Simulation summary

Compound  Space group  System  Theory  Remark  Result
tetragonal CsSnBrCl2  P4/mbm  -  r2SCAN+rVV10  -  ΔE_f -1.6 eV atom⁻¹
Sr3O(O2)2  C2/m  -  r2SCAN  -  ΔE_f -2.3 eV atom⁻¹
rhombohedral Tl2PbSe2  R-3m  -  r2SCAN+rVV10  -  calculated E_g (direct) 0.39 eV
monoclinic K4H3(OH)  Cm  -  vdW-DF-cx  -  calculated band gap 3.8 eV
orthorhombic CsKAu  Cmcm  -  r2SCAN  -  ΔE_f -0.2 eV atom⁻¹
NaLuPd6B2  Fm-3m  -  r2SCAN  -  ΔE_f -0.5 eV atom⁻¹
tetragonal Li2MgHgSb2  I-42d  -  optB86b-vdW  -  mass density 5.42 g/cc
BaIr2P2  I4/mmm  compare: structure  LDA against the same structure  -  LDA energy relative to the lower-energy structure reported for its trial 24 meV/atom
trigonal Cu2Al3  P-3m1  -  r2SCAN  -  mean atomic volume 15 A^3/atom
PtSbS  P213  wavelength: 950, thickness: 200  r2SCAN, for the best-conducting or the mean polarisation  -  lowest plasmon resonance energy (max-conductivity or avg. polarization) 19.47 eV
cubic PdSn2  Fm-3m  -  r2SCAN  -  magnetic moment 0.0 μB/atom
trigonal TiReTc  P-3m1  -  r2SCAN  -  ΔE_f -0.4 eV atom⁻¹
trigonal ThNF  P-3m1  -  r2SCAN+D4  without LO-TO splitting  highest Γ-point phonon frequency 641 cm⁻¹
rhombohedral La2ThO5  R-3m  temperature: 300  Boltzmann equation in PET-MAD, on a structure that the potential relaxed and DFT didn't  -  coherence fraction κ_C/κ_L at 300 K (MLIP, BTE) 12 %; Γ_4ph/Γ_total of heat-carrying modes (300 K, BTE, ML potential) 11 %; MLIP-BTE mean free path Λ_50 at 50% thermal conductivity accumulation at 300 K 8.0 nm
orthorhombic LuGaGe  Cmcm  -  r2SCAN  -  mean atomic volume 19 A^3/atom
monoclinic BaSrYH7  Cm  -  r2SCAN+rVV10  -  electron band mass 0.82 mₑ